Calculations on a Si dangling bond (backed by two Si and one O) with added H near the interface of HfO2/SiO2 on Si(001) (0.5 Å above the lower Si(001)/SiO2 interface, in the Si, interface 4) with DFT-HSE06 (remark: one site in one model; a lower structure may be missing; this method missed its lab check) yield a binding energy (positive if bound) relative to interstitial H 6.5 Å into the Si (Fermi level at the VBM of Si) of 1.96 eV, a binding energy (positive if bound) relative to interstitial H 6.5 Å into the Si (Fermi level at mid-gap of Si) of 2.77 eV and a binding energy (positive if bound) relative to interstitial H 6.5 Å into the Si (Fermi level at the CBM of Si) of 2.62 eV.